Computed values

## Ga₆Al₂P₃As₅ [Pm, #6], neutral Al-on-P antisite (Al_P) (site 1 of 3), 32-atom supercell, referenced to the pure elements
WC results
remark: doubtful: it includes the strain energy of another functional's geometry
defect formation enthalpy ΔH_f: 2.6 eV

## Ca₃La₂ [R-3m, #166], neutral La-on-Ca antisite (La_Ca) (next to 12 Ca), 35-atom cell, Ca-rich growth conditions
r²SCAN results
defect formation enthalpy ΔH_f: 0.4 eV